Simulation summary

* K2AgCuTe2 in P-6m2, no. 187, K-site Ba, 1 of 8 replaced: r²SCAN lattice constant a 4.670 Å, lattice constant c 9.721 Å, mean distance from the doped site to its 12 nearest neighbours 3.605 Å, change in volume per atom 0.539 %
* LaYSbO2 in I4mm, no. 107: r²SCAN lattice constant a 3.941 Å, lattice constant c 13.70 Å
* FePt (iron platinum) in Pmma, no. 51: r²SCAN lattice constant a 4.331 Å, lattice constant b 2.730 Å, lattice constant c 4.690 Å
* B2NP in Pmn21, Si substituting for B (4-fold site), 1 in 32: r²SCAN lattice constant a 2.894 Å, lattice constant b 5.118 Å, lattice constant c 4.757 Å, mean distance from the doped site to its nearest neighbour 1.730 Å, change in volume per atom 1.754 %
* Sc2InN in Cmcm, no. 63: r²SCAN lattice constant a 3.271 Å, lattice constant b 18.23 Å, lattice constant c 4.521 Å, density 5.389 g/cm³, mean distance to the nearest neighbour 2.374 Å, shortest distance between two atoms 2.223 Å
* ZnN6 in C2: HSE lattice constant a 11.17 Å, lattice constant b 5.782 Å, lattice constant c 7.276 Å
* rock-salt titanium(IV) carbide, Ti-site Re, Re doping level: 6.25%: r²SCAN lattice constant a 4.321 Å, mean distance from the doped site to its 6 nearest neighbours 2.144 Å, change in volume per atom -0.492 %
* TiRhPtAu in I-4m2, no. 119, Au-site Li, 1 of 8 replaced: r²SCAN lattice constant a 4.005 Å, lattice constant c 7.538 Å, mean distance from the doped site to its 12 nearest neighbours 2.723 Å, change in volume per atom -0.945 %